The (001) facet of orthorhombic Mo-Ga compound MoGa₂ in Fddd was studied in the study of adsorption in HSE06 (starting from r2SCAN's structures), where its H adsorption energy (HSE06) equals -0.32 eV, its S adsorption energy (HSE06) equals -1.37 eV and its HSE06 adsorption energy of H relative to that of S equals 1.06 eV.